## Al28SiC20 (R3)
DFT (r2SCAN) results
formation energy: -0.13 eV per atom

## Cu3SbTe4 (I-42m)
r²SCAN+rVV10 results
formation energy: -0.06 eV per atom

## B2 Ta1 V1 (#57)
DFT (r2SCAN) results
formation energy: -0.86 eV per atom

## Co2TiSi4O12 (P-1)
r²SCAN+U+rVV10 results
formation energy: -2.69 eV per atom

## Mg1 N2 W1 (#160)
DFT (r2SCAN) results
formation energy: -1.03 eV per atom

## Cd3 Sc2 Sn3 (#193)
DFT (r2SCAN) results
formation energy: -0.24 eV per atom

## Ti13Nb4O4N15 (P-3m1), no spin
DFT (r2SCAN) results
formation energy: -1.94 eV per atom

## Ge2 O1 S1 (#148)
hybrid DFT (HSE06) results
formation energy: -0.60 eV per atom

## O6 Ti2 Zr1 (#62)
DFT (r2SCAN) results
formation energy: -3.46 eV per atom

## O16 Sb1 Sc1 Sn7 Ti3 (#10)
DFT (r2SCAN) results
formation energy: -2.22 eV per atom

## ordered CdSe0.8S0.2 (#156)
HSE06+D3 results
formation energy: -0.69 eV per atom

## Ba1 Hf1 Se3 (#62)
r²SCAN+rVV10 results
formation energy: -1.91 eV per atom

## As3 Fe1 (#14)
DFT (r2SCAN) results
formation energy: -0.06 eV per atom

## Ca5Al6V4O24 (I4122)
hybrid DFT (HSE06) results
formation energy: -2.96 eV per atom

## Ba8 Hf1 O24 Sc3 Ta4 (#221)
DFT (r2SCAN) results
formation energy: -3.47 eV per atom

## As2 C12 La3 (#164)
r²SCAN+D4 results
formation energy: -0.49 eV per atom